| Crystal | Symmetry | Theory | Electrical resistivity at 300 K [μΩ·cm] |
|---|---|---|---|
| Pt₂Pd | I4/mmm, no. 139 | r2SCAN | 11 |